First-principles data

Q: What does RPBE give for Ga diffusion along the Σ5(310)[001] STGB in fcc Au (remark: the same calculation in r2SCAN missed its lab check)?
A: The energy change on segregation from the lowest-energy site in bulk Au (negative if energetically favourable) is -0.45 eV.